When RbCl5 (space group P63/mmc) is calculated with HISS, the calculated band gap by HISS is 3.44 eV and the calculated excess of the least direct gap over the band gap by HISS is 0.03 eV. We ran PBEsol with the coupling to phonons on KPtTl (space group Pnma) and found that its Sommerfeld coefficient γ is 2.70 mJ/(mol K²). We ran hybrid DFT (HSE06) on CdCsP (space group P63/mmc) and found that its calculated band gap is 0.96 eV. When SnSr3GeN2 (space group P21/m) is calculated with DFT-PBEsol, the formation energy is -0.72 eV per atom.